First-principles data

1. calcium gold oxide CaAuO$_2$ (space group No. 12): DFT (PBEsol) v$_t$ (polycrystal) 2.212 km s⁻¹, Debye temperature from elastic constants 308.1 K
2. Ta$_4$ZrNbW$_2$Co$_4$ (space group No. 38): hybrid DFT (HSE06) calculated E$_g$ 0.0 eV
3. AlInO$_2$Cl$_2$ (space group No. 25): optB88-vdW lowest optical phonon frequency at Γ (imaginary shown as negative) 70.19 cm-1
4. intermetallic ZrHfMo (space group No. 107): MACE-MPA-0 (machine-learned potential) formation enthalpy 0.0 eV atom⁻¹